First-principles data

orthorhombic Ag1 Ir3 La2 Sb4 in C222, Sb-site Ga (site 3 of 3), 1/12 substitution / r2SCAN meta-GGA / substitution energy 0.26 eV
ZnAs2F12 in P-1, O substituting for F (site 6 of 6), 1 in 36 / HSE06+D3(BJ) (remark: doubtful: it includes the strain energy of another functional's geometry) / substitution energy 3.48 eV
rhombohedral As2 Ca1 Ta1 in R-3m, As-site P, 1/14 substitution / r2SCAN-L (remark: doubtful: it includes the strain energy of another functional's geometry) / substitution energy -0.42 eV
monoclinic Pd4 Y1 Zn8 in C2/m, Zn-site Cd (12-fold site), 1/16 substitution / r2SCAN meta-GGA / substitution energy 0.46 eV
A15 Nb3Si, Nb-site Ta, 1/24 substitution / SG4 / substitution energy 0.15 eV
LaAu2Zn2 in I4/mmm, Mg substituting for Zn, 1 in 10 / r2SCAN-L (remark: doubtful: it includes the strain energy of another functional's geometry) / substitution energy -0.27 eV
orthorhombic ordered TaW0.5Mo0.5S4 in Imm2, S-site Br (site 4 of 4), 1/16 substitution / rVV10 / substitution energy 0.90 eV
rhombohedral La1 Se8 Zr4 in R-3m, Se-site S (3-fold site), 1/16 substitution / vdW-DF-cx (remark: doubtful: it includes the strain energy of another functional's geometry) / substitution energy -0.55 eV
orthorhombic Cu1 Ge4 Pt3 Y2 in C222, Pt-site Ni (4-fold site), 1/9 substitution / DFT (PBEsol) / substitution energy 0.50 eV
stannite Cu2HgSiTe4 in I-42m, Ag substituting for Hg, 1 in 5 / r2SCAN meta-GGA (remark: doubtful) / substitution energy 0.05 eV
CoSb2-type iridium pernitride, N-site C (site 2 of 2), 1/24 substitution / MACE-MPA-0 (machine-learned potential) (remark: doubtful) / substitution energy 0.42 eV
hexagonal Sb3 Y5 in P6_3/mcm, Y-site Lu (15-fold site), 1/20 substitution / r2SCAN+rVV10 / substitution energy 0.38 eV
hexagonal Al1 B1 Ba1 F2 O3 in P-62c, O-site As, 1/18 substitution / DFT (PBEsol) / substitution energy 8.30 eV
orthorhombic Ag2 Ge1 S3 in Cmc2_1, S-site Se (next to 1 Ge), 1/24 substitution / r2SCAN+SOC (remark: doubtful: it includes the strain energy of another functional's geometry) / substitution energy 0.21 eV
Zr5Si3 in Fmmm, Ga substituting for Si (9-fold site), 1 in 12 / r2SCAN meta-GGA / substitution energy 0.89 eV
CoCu3Al6 in P3m1, Hg substituting for Al (site 6 of 6), 1 in 18 / r2SCAN meta-GGA (remark: doubtful) / substitution energy 1.09 eV
tetragonal Ti3 W1 Zn2 in P4/mmm, Zn-site Hg, 1/8 substitution / DFT (PBEsol) / substitution energy 0.14 eV
ilmenite-type ZnGeO3 in R-3, Sc substituting for Zn, 1 in 8 / DFT (PBEsol) / substitution energy -3.44 eV
Mg2CdZn2Te5 in I-4m2, Ag substituting for Mg, 1 in 10 / HSE06 hybrid DFT (remark: doubtful: it includes the strain energy of another functional's geometry) / substitution energy 2.75 eV
orthorhombic ordered Ga0.75Al0.25P in I2_12_12_1, Al-site In, 1/4 substitution / PBEsol+D3 (remark: doubtful: it includes the strain energy of another functional's geometry) / substitution energy 0.82 eV
hexagonal Au6 Ga4 Sr1 in P-6m2, Ga-site Sn (9-fold site), 1/12 substitution / r2SCAN+SOC (remark: doubtful: it includes the strain energy of another functional's geometry) / substitution energy 0.35 eV
Au2ZnAt4 in P-42m, Mg substituting for Au, 1 in 8 / DFT (PBEsol) / substitution energy -1.15 eV
tetragonal Ba1 Br5 Cs1 Li2 in P4/mmm, Ba-site Gd, 1/4 substitution / r2SCAN meta-GGA / substitution energy 2.72 eV
V2Se3 in Cm, Mn substituting for V (site 2 of 3), 1 in 12 / MACE-MPA-0 (machine-learned potential) / substitution energy 0.10 eV
SrMg4Zn in Pmma, Ag substituting for Mg (next to 6 Mg, 4 Sr and 2 Zn), 1 in 16 / HSE06 hybrid DFT / substitution energy -0.03 eV
rocksalt quicklime, O-site Si, 1/16 substitution / MS1 (remark: doubtful: it includes the strain energy of another functional's geometry) / substitution energy 11.01 eV
orthorhombic Cu3 P1 S2 Se2 in Pmn2_1, Se-site Br (site 1 of 2), 1/8 substitution / r2SCAN meta-GGA / substitution energy 0.37 eV
Ti2GaC MAX phase in P63/mmc, V substituting for Ti, 1 in 16 / HSE06 hybrid DFT (remark: doubtful: it includes the strain energy of another functional's geometry) / substitution energy 0.45 eV
monoclinic O5 P1 W1 in C2/c, P-site Sb, 1/4 substitution / HSE06 hybrid DFT / substitution energy 2.96 eV
tetragonal Cu2 Mn1 Se4 Si1 in I-42m, Si-site B, 1/4 substitution / r2SCAN meta-GGA / substitution energy 1.16 eV
tetragonal As4 In5 N1 in I-4, In-site Pb (next to 4 As), 1/20 substitution / HSE06 hybrid DFT (remark: doubtful) / substitution energy 1.49 eV
trigonal ordered In0.5Ga0.25Al0.25As in P3m1, Al-site Zn, 1/4 substitution / PET-MAD-S 1.6 (machine-learned potential) / substitution energy 0.85 eV